Calculated properties

Crystal & Symmetry & Case & Functional & Remark & Energy of formation [eV per atom] \\
\hline
CuSn4 & #68 & - & PBE & doubtful: it includes the strain energy of another functional's geometry & 0.08 \\
Sr7Mg & P-6m2 & - & r²SCAN & - & 0.05 \\
Ag2CuSn & #11 & - & LDA & doubtful: it includes the strain energy of another functional's geometry & 0.05 \\
Cs2SnBr5Cl & #107 & - & PET-OMat-S (machine-learned potential) & - & -1.46 \\
ordered AlAs0.2Sb0.8 & #160 & - & PBEsol & - & -0.15 \\
HfSiS & #129 & - & WC & doubtful: it includes the strain energy of another functional's geometry & -1.32 \\
CoBi2Se4 & #166 & nanosheet, 1 layer & rev-vdW-DF2 & - & -0.18 \\
ReW2MoO12 & #99 & - & r²SCAN & doubtful: it includes the strain energy of another functional's geometry & -2.06 \\